Formula & Space group & Theory & Shear modulus [GPa] & Young's modulus [GPa] \\
\hline
trigonal Gd$_6$O(CO$_3$)$_6$(OH)$_4$ & P3, No. 143 & r²SCAN & 43 & 114 \\
orthorhombic HfCs$_2$O$_3$ & Cmcm, No. 63 & r²SCAN & 21 & 55 \\